amorphous Ga-Zn oxide (Ga:Zn = 1:5), Zn atom (bonded to 4 O; 3.14 Å from the defect) at interstitial H (charge +1; as a hydroxyl; nearest metals Zn at 2.3 Å, Zn at 2.4 Å, Zn at 2.4 Å, Ga at 2.6 Å and Zn at 3.1 Å)
functional: HSE06 on r²SCAN geometries
remark: such values missed their lab check; a learned potential made the glass; includes a lasting rearrangement of the glass; the sign means little, as η is near 1
quadrupole coupling C_Q of ⁶⁷Zn: -18.2 MHz

bare α-Al2O3(0001), C atom (in C6H16NSi; bonded to H, N and 2 C; one of 2 alike) of the adsorbed product of the step SiH3* → SiH2* + H* (earlier: SiH3(NiPr2) dissociates at its bond to NiPr2), coverage 0.73 per nm²
functional: PBEsol ΔSCF on r²SCAN+rVV10 geometries
remark: its lab check passed, but had no case like this; the product may have lower forms
core-level C 1s binding energy (from the vacuum level of the adsorbate-free surface, calibrated to one measured line): 290.31 eV